Computed values

Q: What does DFT (LDA) give for a sheet of Mo2SSe2Te (C2/m) (1 layer) (remark: doubtful)?
A: The valence band maximum below the vacuum level is 5.27 eV.

Q: What does BEEF-vdW give for the (110) surface of CaMgLa<sub>2</sub> (P4mm) (film 10.4 angstroms in thickness)?
A: The calculated bandgap is 0.00 eV.

Q: What does HSE03 give for La<sub>Y</sub> in Y<sub>3</sub>Sc<sub>2</sub>Sb<sub>3</sub> (P6<sub>3</sub>/mcm) (La doping level: 5.56%)?
A: The near-Fermi-level density of states (DOS, window half-width ≈ 0.4 eV) is 0.680 states/eV per atom.

Task: estimate the hybrid DFT (HSE06) result for Au2Ag8In (C2/m) (remark: doubtful: it includes the strain energy of another functional's geometry).
Answer: ΔH<sub>f</sub> -0.06 eV/atom

Q: What does r²SCAN-L give for TaWMoSe<sub>6</sub> (Cm) (remark: doubtful: it includes the strain energy of another functional's geometry)?
A: The ΔH<sub>f</sub> is -0.71 eV/atom.

Task: estimate the DFT-PBEsol result for Sn<sub>Cd</sub><sup>0</sup> in Ag<sub>2</sub>CdSnSe<sub>4</sub> (Pm) (32-atom supercell, elemental reference states).
Answer: formation energy 0.05 eV

Task: estimate the PET-OMat-S (machine-learned potential) result for Na<sub>Ca</sub> in ordered Sr<sub>0.5</sub>Ca<sub>0.5</sub>Si<sub>2</sub> (I-4m2) (1 of 5 replaced).
Answer: substitution energy 1.48 eV

Q: What does r²SCAN+D3(BJ)-ATM give for a nanosheet of SbSeCl (C2/m) (1L)?
A: The ΔH<sub>f</sub> is -0.57 eV/atom.

Q: What does DFT-PBEsol give for a thin (0001)-oriented layer of Ru<sub>2</sub>Co<sub>5</sub> (slab thickness ca. 14 Å, Miller indices {111} in the underlying cubic lattice, Ir substitution at the outermost Ru positions)?
A: The near-Fermi-level density of states (DOS, window half-width ≈ 0.2 eV) is 1.278 states/eV per atom, the spin polarization near the Fermi level is -41.54 % and the highest spin moment of any atom is 1.791 μ_B.

Q: What does r²SCAN+D3(BJ) give for the (10-10) surface of Ag<sub>5</sub>Cu<sub>4</sub> (P31m) (film 12.4 angstroms in thickness)?
A: The work function is 4.06 eV.

Q: What does DFT-PBEsol give for V<sub>W</sub><sup>0</sup> (site 1 of 2) in TaW<sub>4</sub>N<sub>5</sub> (P-6m2) (40-atom supercell, elemental reference states)?
A: The formation energy is -1.37 eV.

Q: What does DFT (r2SCAN) give for As substituting for Bi (next to 8 Bi and 4 Ca) in CaLaBi6 (P4/mmm) (1 in 24)?
A: The a is 4.855 angstrom, the c-axis lattice parameter is 10.48 angstrom, the average bond length at the dopant site (12 nearest neighbors) is 3.391 angstrom and the volume change per atom is -0.759 %.

Task: estimate the DFT-PBEsol result for B<sub>i</sub><sup>0</sup> in RhIn<sub>2</sub> (I4/mcm) (supercell of 24 atoms).
Answer: near-Fermi-level density of states (DOS, window half-width ≈ 0.4 eV) 0.466 states/eV per atom

Task: estimate the hybrid DFT (HSE06) result for As<sub>S</sub> in CuAlSSe (Cc) (1 of 10 replaced) (remark: doubtful: it includes the strain energy of another functional's geometry).
Answer: substitution energy 2.48 eV

Q: What does SOGGA give for the (100) surface of Pd3Se2 (Cmcm) (7.1 Å film) (remark: doubtful: it includes the strain energy of another functional's geometry)?
A: The specific surface energy is 0.73 J/m^2.

Task: estimate the SevenNet-0 (machine-learned potential) result for Ca<sub>Sn</sub><sup>0</sup> in CaZnSn (F-43m) (24-atom supercell, elemental reference states).
Answer: formation energy 1.64 eV

Task: estimate the DFT-PBEsol result for CaZn<sub>2</sub>GaAl (I-4m2).
Answer: lowest ω<sub>opt</sub>(Γ) (< 0 if imaginary) 105.7 1/cm

Q: What does hybrid DFT (HSE06) give for a thin (110)-oriented layer of Ca<sub>2</sub>PdAu (approximately 10 Å thick, with Ba on the outermost Ca sites)?
A: The near-Fermi-level density of states (DOS, window half-width ≈ 0.2 eV) is 0.475 states/eV per atom.

Q: What does r²SCAN+D3(BJ)+SOC give for cubic Cs<sub>2</sub>NaAlF<sub>6</sub> (Fm-3m) (remark: doubtful: it includes the strain energy of another functional's geometry)?
A: The ΔH<sub>f</sub> is -3.46 eV/atom.

Task: estimate the DFT (r2SCAN) result for Hf<sub>3</sub>In (P6<sub>3</sub>/mmc).
Answer: elastic stiffness coefficient c<sub>33</sub> 220.8 GPa, elastic stiffness coefficient c<sub>44</sub> 57.74 GPa, Poisson's ratio (Voigt–Reuss–Hill average) 0.290, speed of sound (longitudinal, polycrystalline) 3.864 km s⁻¹, transverse elastic wave velocity in the polycrystal 2.102 km s⁻¹ and Debye temperature from elastic constants 250.8 K

Q: What does DFT (r2SCAN) give for Cd substituting for Al (site 6 of 7) in GaAl7P3As5 (Pm) (1 in 14)?
A: The substitution energy is 1.84 eV.

Q: What does hybrid DFT (HSE06) give for the (110) surface of pyrite-type PdN<sub>2</sub> (film 3.4 angstroms in thickness)?
A: The valence band maximum below the vacuum level is 4.78 eV.

Q: What does DFT-PBEsol give for ordered CaS<sub>0.8</sub>Se<sub>0.2</sub> (C2/m)?
A: The hole effective mass m<sub>h</sub>* harmonically averaged over directions is 0.494 m_e.

Q: What does PET-OMAD-S (machine-learned potential) give for the (001) surface of BeP<sub>2</sub> (C2/c) (film 7.5 angstroms in thickness)?
A: The specific surface energy is 1.41 J/m^2.

Q: What does DFT-PBEsol give for the (10-11) surface of TbB2 (P6/mmm) (9.0 Å film)?
A: The average nearest-neighbor distance is 2.041 angstrom, the slab thickness d between the centres of the outermost atoms is 6.962 angstrom and the separation of the closest pair of atoms is 1.756 angstrom.

Task: estimate the PET-OMat-S (machine-learned potential) result for V<sub>In</sub><sup>0</sup> in Pt<sub>3</sub>In (P6<sub>3</sub>/mmc) (24-atom host supercell, In-rich regime).
Answer: formation energy 2.77 eV

Task: estimate the OFR2 result for a neutral Ta vacancy (16-fold site) in Ta4Cr9 (R-3m) (52-atom cell, Cr-rich) (remark: doubtful: it includes the strain energy of another functional's geometry).
Answer: formation energy 4.98 eV

Q: What does DFT (r2SCAN) give for Fe<sub>3</sub>CoPt<sub>4</sub>Ni<sub>6</sub> (Pm)?
A: The magnetic moment is 1.17 μB per atom.

Task: estimate the DFT (LDA) result for the (101) surface of Fe<sub>8</sub>Si (I4/mmm) (film 9.3 angstroms in thickness).
Answer: magnetic moment 1.82 μB per atom

Q: What does PET-OMat-S (machine-learned potential) give for NbNiGe (I4/mmm)?
A: The elastic stiffness coefficient c<sub>44</sub> is 82.06 GPa, the Poisson's ratio (Voigt–Reuss–Hill average) is 0.292, the speed of sound (longitudinal, polycrystalline) is 5.866 km s⁻¹, the transverse elastic wave velocity in the polycrystal is 3.181 km s⁻¹ and the Debye temperature from elastic constants is 432.8 K.

Q: What does hybrid DFT (HSE06) give for the (110) surface of IrPtSi (F-43m) (film 9.9 angstroms in thickness)?
A: The near-Fermi-level density of states (DOS, window half-width ≈ 0.2 eV) is 0.306 states/eV per atom.

Task: estimate the DFT-PBEsol result for CsScMnBr6 (P312).
Answer: bulk modulus 15 GPa